Computed values

r2SCAN+U gives hexagonal Co3TeO8 [P6_3mc] a maximum phonon frequency of 755 cm⁻¹, an average phonon frequency ⟨ω⟩ of 448 cm⁻¹, a Debye temperature from the first moment of the phonon density of states of 859 K, a maximum phonon gap width Δω_max of 26 cm⁻¹, a zero-point energy of 83.3 meV per atom and an isochoric specific heat capacity (298 K) of 0.469 kJ/(kg K).